* moissanite-6H (SiC), starting from the P63mc structure: non-SCC DFTB (tight binding) ΔE relative to R3m -1.79 meV atom⁻¹
* ZnS (space group P63/mmc): r2SCAN ΔE relative to R3m 339.5 meV atom⁻¹